Computed values

Crystal & Case & Method & Remark & Sole stable charge state within the Si0.75Ge0.25 band gap [e] \\
\hline
SiO2 on strained Si0.75Ge0.25(110), lattice-matched in-plane to Si & Si dangling bond (backed by three Si, a centre of the Pb family) with P in place of the Si near the interface, at a depth of 1.0 Å in the Si0.75Ge0.25 from interface 1 & DFT-r2SCAN & one site in one model; shallow levels aren't counted & 0.00 \\